Task: estimate the RPBE at r2SCAN's lattice result for the point defect B_i in cubic boron nitride (0 charge state, C_2v configuration).
Answer: bond length r(B–N) in the defect centre 1.283 angstrom